Computed values

Compound  Space group  Functional  Calculated minimum direct energy gap [eV]
CuVF₈  #12  r²SCAN+U  2.02